First-principles data

According to PBEsol + non-self-consistent spin-orbit coupling on rescaled r2SCAN geometries, a free-standing 1.74 nm thick (110) film of TaC (Fm-3m) (11 atomic layers, 300 K, current along [1-10]) (remark: not checked against measurements) has a ballistic conductance per width of 14.0 G₀/nm, a ballistic conductance per cross-sectional area of 0.626 ×10¹⁵ S/m², a ratio to the bulk's ballistic conductance per area of 0.579 and a ratio to the bulk's conductivity (at the same constant relaxation time) of 0.312.

According to PBEsol + non-self-consistent spin-orbit coupling on rescaled r2SCAN geometries, a free-standing (0001) slab, 3.03 nm thick, of TaN (tantalum mononitride) (P-6m2) (21 atomic layers, Ta-terminated on both sides, T = 300 K, transport along [1-100]) (remark: not checked against measurements; functionals differ widely on its moments) has a ballistic conductance per width of 8.58 G₀/nm, a ballistic conductance per cross-sectional area of 0.220 ×10¹⁵ S/m², a ratio to the bulk's ballistic conductance per area of 11.6 and a ratio to the bulk's conductivity (at the same constant relaxation time) of 11.3.